Computed values

| Formula | Space group | Theory | Result |
|---|---|---|---|
| AcAlO3 | Pm-3m | r2SCAN with spin-orbit coupling | r²SCAN linear spin-splitting constant α_CBM 0.00 eV Å; Rashba character of the spin texture around the conduction band minimum in r²SCAN 0.00 %; valley splitting at the valence band maximum (r2SCAN) 0.000 meV |
| Na2HfSe3 | C2/m | r2SCAN with spin-orbit coupling | r²SCAN linear spin-splitting constant α_CBM 0.00 eV Å; Rashba character of the spin texture around the conduction band minimum in r²SCAN 0.00 %; valley splitting at the valence band maximum (r2SCAN) 0.000 meV |
| NaAsF6 | Fm-3m | r2SCAN with spin-orbit coupling | r²SCAN linear spin-splitting constant α_CBM 0.00 eV Å; Rashba character of the spin texture around the conduction band minimum in r²SCAN 0.00 %; valley splitting at the valence band maximum (r2SCAN) 0.000 meV |
| CdAlSbTe | R3m | r2SCAN with spin-orbit coupling | r²SCAN linear spin-splitting constant α_CBM 0.15 eV Å; Rashba character of the spin texture around the conduction band minimum in r²SCAN 100 %; uniaxial spin fraction at the CB edge (r2SCAN) 50 %; overall proportion of CBM spin polarization along one axis from r2SCAN 50 %; valley splitting at the valence band maximum (r2SCAN) 0.000 meV |